| Crystal | Space group | Case | Functional | Remark | Result |
|---|---|---|---|---|---|
| orthorhombic Ag3Cu3In2 | Pmm2, No. 25 | - | PET-OMat-S (machine-learned potential) | doubtful: it relaxed to a cell whose proportions differ from the given one's by over 8% | volume 18.0 Å³/atom |
| orthorhombic CsAsI4 | Cmmm, No. 65 | - | r2SCAN | - | volume 50.4 Å³/atom |
| tetragonal HfTa2Nb2N5 | I4mm, No. 107 | I4mm ordered phase, 40% dissimilar pairs | PBEsol | - | volume 10.7 Å³/atom |
| trigonal Ga2NP | P3m1, No. 156 | - | LDA | - | density of states within about 0.2 eV of the Fermi level 0.081 states/eV per atom |